First-principles data

## BP(110) (F4̄3m) grown on CaGe₂O₅(100) (P1̄)
r2SCAN+rVV10 with HSE06 band edges results
valence-band offset (film minus the substrate): 3.18 eV
conduction-band offset (film minus the substrate): 0.462 eV